MgZnO2 in Pmc21, interstitial Al, an ordered alloy by DFT (r2SCAN) => dNN(Al–O) at q = +3 1.76 Å, dNN(Al–O) at q = +1 1.81 Å